neutral Lu atom interacting with a neutral Pb atom in vacuum, lowest electronic state found, interaction energy divided by the bare nuclear Coulomb repulsion; scalar-relativistic r2SCAN (remark: not checked against measurements); interatomic screening function at 0.45 Å separation: 0.0414; interatomic screening function at 0.5 Å separation: 0.0322; interatomic screening function at 0.6 Å separation: 0.0198; interatomic screening function at 0.7 Å separation: 0.0127; interatomic screening function at 0.8 Å separation: 0.00843; interatomic screening function at 0.9 Å separation: 0.00569